DyPdGa [Pnma], (101) surface by DFT-r2SCAN => E_ads(H) from r2SCAN -0.611 eV, r2SCAN Ead(CO) -1.58 eV, ΔE(H*) − ΔE(CO*) computed with r2SCAN 0.97 eV
stumpflite (PtSb) by DFT-r2SCAN => E_ads(H) from r2SCAN -0.09 eV